[r²SCAN+U] TaVO₄ [I4₁md, no. 109]: E(lowest non-altermagnetic order) − E(lowest altermagnetic order) = -33.1 meV per magnetic atom
[r²SCAN+U] Ni₂PtO₄ [Imma, no. 74]: E(lowest non-altermagnetic order) − E(lowest altermagnetic order) = -12.6 meV per magnetic atom
[r²SCAN+U] MnWO₄ [I4₁md, no. 109]: E(lowest non-altermagnetic order) − E(lowest altermagnetic order) = -1.3 meV per magnetic atom
[DFT-r2SCAN] LaMnSiO₅ [C2/c, no. 15]: E(lowest non-altermagnetic order) − E(lowest altermagnetic order) = -2.6 meV per magnetic atom
[r²SCAN+U+rVV10] VI3 [P42/m]: E(lowest non-altermagnetic order) − E(lowest altermagnetic order) = -1.7 meV per magnetic atom
[r²SCAN+U] Ca3Mn2Si4O14 [C2/c]: E(lowest non-altermagnetic order) − E(lowest altermagnetic order) = -15.0 meV per magnetic atom
[r²SCAN+U] double perovskite La₂CoIrO₆: E(lowest non-altermagnetic order) − E(lowest altermagnetic order) = -10.7 meV per magnetic atom
[r²SCAN+U] Ti₇Tc₃O₂₀ [I4₁md, no. 109]: E(lowest non-altermagnetic order) − E(lowest altermagnetic order) = 0.4 meV per magnetic atom, average altermagnetic (AM) splitting of opposite-spin bands = 0.112 eV, largest altermagnetic band splitting = 0.47 eV
[r²SCAN+U] Mn₂VO₆ [P4₂/mnm, no. 136]: E(lowest non-altermagnetic order) − E(lowest altermagnetic order) = -16.7 meV per magnetic atom
[r²SCAN+U] Ni₃O₄ [Cmmm, no. 65]: E(lowest non-altermagnetic order) − E(lowest altermagnetic order) = -1.9 meV per magnetic atom
[DFT-r2SCAN] BaCrRuH7 [P42/mmc]: E(lowest non-altermagnetic order) − E(lowest altermagnetic order) = -29.8 meV per magnetic atom
[DFT-r2SCAN] YCo₂Al₂B [P4/mmm, no. 123]: E(lowest non-altermagnetic order) − E(lowest altermagnetic order) = -111.5 meV per magnetic atom